First-principles data

According to transition-state theory on optB88-vdW//r2SCAN+rVV10, the reaction [C5H14NSi]* + HfCpCl3 → Cl* + [C5H14NSi]Hf(C5H5)Cl2* (HfCpCl3 = trichloro(cyclopentadienyl)hafnium) at a full inhibitor layer of (dimethylamino)trimethylsilane (bound by SiMe3(NMe2) → SiC5H14N* + ½ H2; 1.9 per nm²) on bare ruthenium(0001) (1.57 nm² supercell, gas pressure 10 Pa) (remark: not checked against measurements; an unconfirmed saddle; with estimated vibrations) has a log10 of the forward rate constant from the adsorbed state (s⁻¹) at 250 °C of 0.7.
At the PBEsol + a Boltzmann-Landauer line model level, a polycrystalline fcc Rh interconnect line with a 0.5 nm nonconducting liner (trench twice as deep as wide, 295 K, diffuse walls, grains as long as the conductor is wide) (remark: not checked against measurements; some of the line model's inputs missed their lab checks) shows a resistance per unit length for a 8 nm wide trench of 1230 Ω/μm, a resistance per unit length for a 10 nm wide trench of 644 Ω/μm, a resistance per unit length for a 15 nm wide trench of 211 Ω/μm, a resistance per unit length for a 20 nm wide trench of 99.6 Ω/μm and a resistance per unit length for a 50 nm wide trench of 11.0 Ω/μm.
At the transition-state theory on HSE06-D3(BJ)//r2SCAN+rVV10 level, benzoic acid adsorbed on a-Al2O3 (7.2 OH/nm²) (supercell area of 1.11 nm²) (remark: not checked against measurements; includes a surface proton's move; one patch of a glass that a learned potential made; the slab has a lower form) shows a kB T² d ln k_des/dT for molecular desorption at 250 °C of 1.58 eV, a log10 of the molecular desorption rate constant in s⁻¹ at 150 °C of 0.2, a log10 of the molecular desorption rate constant in s⁻¹ at 250 °C of 3.8, a log10 of the molecular desorption rate constant in s⁻¹ at 350 °C of 6.2 and a log10 of the molecular desorption rate constant in s⁻¹ at 450 °C of 8.0.
According to r2SCAN ΔSCF on r2SCAN+rVV10 geometries, a C atom (bonded to H, 2 C and Ru, and to Ir of the surface) of intact adsorbed RuCp2 on Ir(111), with a quarter layer of O in fcc hollows (2×2) (coverage 0.98 per nm²) (remark: not checked against measurements; partly dissociated, with a bond stretched by over 18%) has a C 1s core-level shift relative to C bonded to H, 2 C and Ru in gas-phase RuCp2 (adsorbate-free surface's work function added) of 0.61 eV, an initial-state part of the C 1s shift (relative to C bonded to H, 2 C and Ru in gaseous RuCp2, after adding the adsorbate-free surface's work function) of 2.78 eV and a final-state (screening) part of the C 1s shift (relative to C bonded to H, 2 C and Ru in gaseous RuCp2, after adding the adsorbate-free surface's work function) of -2.17 eV.
At the ωB97M-V//ωB97X-D3(BJ) level, the fragmentation pathway [CH2FBr]⁺ → CH2Br + [F]⁺ (gas phase) (remark: not checked against measurements) shows a dissociation energy at 0 K of 11.43 eV.
According to r2SCAN-D4//ωB97X-D3(BJ), the gas-phase dissociation SeH(tBu) → Se(tBu) + H (remark: not checked against measurements) has a bond dissociation energy D_0 of 3.18 eV.
At the r2SCAN+rVV10//rev-vdW-DF2 level, the reaction Ni(PF3)4(g) + SiH3N(CH3)2(g) → NiSi(s) + 4 PF3(g) + CH3NCH2(g) + 2 H2(g) (remark: this method missed its lab check, putting depositions too far uphill) shows a ΔE_rxn (electronic) of 3.13 eV, a free energy of reaction, ΔGr, at 200 °C and a partial pressure of 1 bar for each gas of -0.74 eV, a free energy of reaction, ΔGr, at 300 °C and a partial pressure of 1 bar for each gas of -1.44 eV and a free energy of reaction, ΔGr, at 400 °C and a partial pressure of 1 bar for each gas of -2.13 eV.
According to transition-state theory on RPBE//r2SCAN+rVV10, the reaction SiH3CH3(g) → SiH2CH3* + H* (dissociative adsorption) at neighbouring atoms of two dimers in one row (bare Si and bare Si) on clean Si(001)-(2×1) surface (surface supercell of 2.36 nm²) (remark: r2SCAN+rVV10 missed its lab check on barriers; a state with two lone dangling bonds may have a lower, spin-polarized form) has a log10 of the number of barrier crossings per second per free site from the gas at 1 Torr, 400 °C of -1.5, a log10 of the number of barrier crossings per second per free site from the gas at 1 Torr, 600 °C of -0.6, a log10 of the number of barrier crossings per second per free site from the gas at 1 Torr, 800 °C of -0.1 and a log10 of the number of barrier crossings per second per free site from the gas at 1 Torr, 1000 °C of 0.3.
According to rev-vdW-DF2, an ordered monolayer of the carboxylic acid C13H23F3O2 (R-COOH → RCOO* + ½ H2, R = 12,12,12-trifluorododecyl) on bare Cu(111) (4.55 molecules per nm², 1 per cell) (remark: not checked against measurements) has a ΔE_rxn per molecule (vs uncoated surface + gas, negative if favourable) of -1.57 eV, an areal reaction energy ΔE/A (uncoated surface and gas as reference, ΔE < 0 favorable) of -7.1 eV/nm² and a bare-substrate work function of 5.08 eV.
According to ωB97M-V/SMD//B3LYP-D4, the second transition state in the aqueous cleavage of the Si-O bond of SiH-O at a corner of the cage Si4O6, whose other corners bear H (a cluster model of hydrogen silsesquioxane) by F⁻ (3 further explicit waters, etchant at 1 mol/L, associative path; at this point: Si-O breaks) has a Wiberg bond index of the Si–O bond to the leaving group of 0.25, a net atomic charge of the silicon centre from intrinsic atomic orbitals of 1.66 e and a leaving O atom charge (IAO) of -1.02 e.
According to PBE0-D3(BJ), the gas-phase reaction SiMe(OMe)3 + H2O → Si(OH)(OMe)3 + CH4 has a heat of reaction at 298 K (ΔH, negative if exothermic) of -104.1 kJ/mol and a ΔrS(298 K, 1 bar) of -14 J/(mol K).
At the GGA-PBEsol level, polar orthorhombic (Pca21) ZrO2 with Ce on 6.25% of the cation sites (clamped to the polar phase's (001) plane at -3% biaxial strain, in its own lowest orientation, one quasi-random Zr30Ce2O64 cell) (remark: not checked against measurements) shows an energy above the polar Pca2_1 film of -59.0 meV per formula unit.
At the r2SCAN ΔSCF on HSE06 geometries level, an O atom (bonded to 3 Hf at 2.09 to 2.12 Å; 3.2 Å from the defect's centre; 2.4 Å into the amorphous HfO2 from the interface) at a Si dangling bond (backed by three Si) with added Cl (charge 0; 0.3 Å into the amorphous HfO2 from the interface) in a stack of HfO2/Si(001) (remark: atoms' shifts narrowly missed their lab check; one small model of the interface) shows a change in the same atom's O 1s binding energy on introducing the defect of -0.08 eV.
At the HSE06 (relaxed in HSE06) level, H_i in a-In-Zn-O (In:Zn = 2:1) (simulation cell of 168 atoms, sample ID 6, Fermi level at the conduction band bottom, energies vs. ½H2) (remark: a learned potential made the glass; not checked against measurements) shows a defect formation energy at the lowest-energy site, q = +1 of -1.23 eV and a most-stable-site formation energy (charge -1, only hydridic H counted at -1) of 1.13 eV.
At the LDA on r2SCAN geometries level, slip by 1/3[-1-123] on (11-22) in BeO [P63mc] (between atomic planes 0.86 Å apart) (remark: not checked against measurements) shows an unstable stacking energy, atoms relaxed laterally as well as along the fault normal of 3172 mJ/m².
At the HSE level, Se_N in β-trisilicon tetranitride [P63/m, #176] (at the N site with 3 Si neighbors (average distance 1.73 Å), spin moment 0 μB in the +1 charge state and 1 μB in the 0 charge state, with the +1 charge state in a metastable structure) (remark: one charge is never the lowest (negative U); one vibration describes it poorly; such values missed their lab check) shows an electron–phonon coupling strength (Huang–Rhys factor) in charge state +1, from the geometry of charge state 0 of 60, a ħω_eff, charge state q = +1, along the +1/0 configuration coordinate of 40 meV, a ħω_eff, charge state q = 0, along the +1/0 configuration coordinate of 33 meV and a PL FWHM (0 K, hole capture, initial charge 0) of 0.58 eV.
At the HSE06 on r2SCAN geometries (VASP) level, substitutional Y on the In site at the (111) intrinsic stacking fault in indium monophosphide (InP) [F-43m, #216] (charge q = 0, vs. the same site in the bulk crystal) (remark: not checked against measurements) shows an E_seg (hexagonal stacking, 0.4 Å from the fault midplane toward the cation face) of -0.091 eV and a relative energy of the site in a hexagonally stacked layer 3.0 Å from the fault centre towards the anion-terminated face of -0.048 eV.
According to harmonic transition-state theory on rev-vdW-DF2, the elementary step SiClI2* → SiI2* + Cl* on the Si-terminated (011) surface of MnP-type RhSi (axes b < a < c) (remark: this method missed its lab check on barriers; a reactant or product has no intact minimum) has a log10 of the reverse rate constant in s⁻¹ at 300 °C, per site at unit coverages of 5.6.
According to HSE06 on r2SCAN geometries, an O atom (bonded to 3 In and 1 Zn; 2.80 Å from the defect) at interstitial H (charge +1; as a hydroxyl; nearest metals Ga at 2.5 Å, Zn at 2.5 Å, Zn at 2.6 Å, Zn at 2.7 Å and In at 2.8 Å) in non-crystalline In–Ga–Zn oxide with [In]:[Ga]:[Zn] = 1:1:4 (remark: such values missed their lab check; a learned potential made the glass) has a C_Q(¹⁷O) of -2.37 MHz.
At the r²SCAN level, the (130) twin boundary in monoclinic HfO2 (remark: not checked against measurements; a lower structure may exist) shows a reversible work of separation into plain, relaxed crystal faces of 3.50 J/m2.
According to binary-encounter-Bethe (BEB) theory on Hartree-Fock orbitals with an ωB97M-V threshold, gaseous Ta(SiMe3)Cl4 (name: tetrachloro(trimethylsilyl)tantalum) (remark: not checked against measurements; Hartree-Fock's electronic state may differ from DFT's) has a maximum total ionisation cross section by electron impact of 27.4 Å² and an incident electron energy at maximum ionization cross section of 72 eV.
At the GGA-PBEsol level, wurtzite Al0.67Sc0.33N doped with 16.7% B on the cation sites ((0001) film, +1% biaxial strain, Al24Sc16B8N48 SQS cell, homogeneous polarization switching via the h-BN-like structure) (remark: the same calculation in r2SCAN+rVV10 missed its lab check; real films switch at far lower fields) shows an intrinsic coercive field for forward switching, from the steepest slope of the energy path of 24.6 MV/cm and an intrinsic coercive field from the maximum slope of the switching path, backward of 19.7 MV/cm.
At the r²SCAN level, Cl solute at the Σ5 (210)[001] STGB in bcc Mo (replacing Mo, 1.13 solute atoms per nm²) shows a nearest-neighbor Cl-Mo distance (shortest) of 2.42 Å, a Bader charge qB of the Cl impurity of -0.90 e and a dilation normal to the GB plane relative to the clean GB of -0.01 Å.
At the GGA-PBEsol level, beta-gallium sesquioxide [C2/m, #12] (O position with three nearest neighbors, two of them Ga on octahedral sites) shows a d(O–Ga) to the closest Ga atom of 1.84 Å, an O–Ga stretching force constant for the nearest Ga atom of 12.4 eV/Å², an O–Ga distance (2nd to 3rd nearest Ga atoms) of 1.95 Å and a bond-stretching force constant between oxygen and each of its 2nd to 3rd closest gallium atoms of 5.7 eV/Å².
According to HSE06 (partly with r2SCAN force constants) + T-matrix and Boltzmann transport, N_O in magnesium monoxide (MgO) [Fm-3m, #225] (uncharged, spin moment 1 μB per defect, 1e20 defects per cm³) (remark: the same calculation in r2SCAN missed its lab check; leaves out scattering by the defect's spin or reorientation; the change in the bonds probably reaches beyond the atoms calculated) has an average phonon-defect relaxation rate 1/τ at 2 THz, mass mismatch only of 0.00056 ns⁻¹, an average phonon-defect relaxation rate 1/τ at 3 THz, mass mismatch only of 0.0027 ns⁻¹, an average phonon-defect relaxation rate 1/τ at 4 THz, mass mismatch only of 0.0079 ns⁻¹, an average phonon-defect relaxation rate 1/τ at 6 THz, mass mismatch only of 0.033 ns⁻¹, an average phonon-defect relaxation rate 1/τ at 8 THz, mass mismatch only of 0.050 ns⁻¹ and an average phonon-defect relaxation rate 1/τ at 12 THz, mass mismatch only of 3.4 ns⁻¹.
At the PBEsol ΔSCF on r2SCAN+rVV10 geometries level, a Cl atom (bonded to Zr of the surface; accepting an H bond from O) of reacted SiHCl3 (split into Cl2HSi (on O and Zr) and Cl (on Zr)) on hydroxylated monoclinic ZrO2(-111), with 4.5 bridging OH per nm² (coverage 0.75 per nm²) (remark: not checked against measurements; other products may be lower) shows a Cl 2p3/2 binding energy shift relative to Cl bonded to Si in gas-phase SiHCl3 of -3.45 eV.
At the HSE06 on r2SCAN geometries level, an O atom (bonded to 2 In and 2 Zn; 3.04 Å from the defect) at an O vacancy holding two H (charge 0; as two H on metals; the missing O was bonded to 2 Ga and 1 Zn; nearest metals Ga at 1.7 Å, Ga at 1.9 Å, Zn at 3.4 Å, In at 3.9 Å and Ga at 4.1 Å) in low-density non-crystalline InGaZnO4 (mass density 5.24 g/cm³) (remark: such values missed their lab check; a learned potential made the glass) shows a C_Q(¹⁷O) of 3.84 MHz.
According to ωB97M-V//ωB97X-D3(BJ), the gas-phase dissociative ionization e⁻ + SiF3(SH) → SiF3⁺ + SH + 2 e⁻ (remark: not checked against measurements) has a thermochemical threshold Eth(0 K) of 13.20 eV.
According to optB88-vdW//rev-vdW-DF2, SiH3Br* on Si-terminated TiSi(210) (cell axes b < c < a) (remark: the same calculation in rev-vdW-DF2 missed its lab check) has an E_ads (negative if bound) of -1.50 eV and a formation energy w.r.t. SiH4(g) + HBr(g) + H2(g) of -2.26 eV.
At the r2SCAN ΔSCF level, a Ga atom (with a share of the trapped electrons; neighbours O at 1.90, 1.91 and 1.99 Å; nearest metal In at 2.60 Å; 4.14 Å from the defect) at interstitial H (charge -1; as a hydroxyl; nearest metals In at 2.4 Å, In at 2.5 Å, In at 2.6 Å, Ga at 2.8 Å and In at 3.1 Å) in amorphous In-Ga oxide (In:Ga = 2:1) (remark: not checked against measurements; a learned potential made the glass; the structure isn't a minimum in HSE06; it may ionize in a larger cell; metals trap two of the electrons, and in HSE06 such forms are almost never as stable as charge +1; without the cell's charged background, about 0.2 eV higher per unit of positive charge) shows a Ga 2p core-level binding energy shift relative to the Ga average in the defect-free film of -0.75 eV.
At the r²SCAN level, H interstitial close to the Si(110)/SiO2 interface (d = 7.5 Å into Si from interface 2, 2-fold Si coordination for q = +1, 1-fold for q = -1) (remark: one site in one model; shallow levels aren't counted) shows a stable charge state at the Si VBM of 1 e and a q(EF = EC), Si of -1 e.
At the PBE0-D3(BJ)/SMD//B3LYP-D4 level, the aqueous reaction Si(OH)3-OH + H3O⁺ (acid hydrolysis of the Si-O bond) (3 extra explicit H2O, [etchant] = 1 M, associative pathway) (remark: this method missed its lab check; probably too high, as the hydronium must stay beside the bond) shows a Gibbs energy of activation at 25 °C taken as the largest increase from the reactants or any preceding minimum of 68.3 kJ/mol and a decadic logarithm of the Eyring–Polanyi rate per bond in s⁻¹ at 25 °C with etchant at 1 mol dm⁻³ of 0.8.